When orthorhombic TaLaO₄ is calculated with DD-r2SCANH, the computed band gap is 5.59 eV.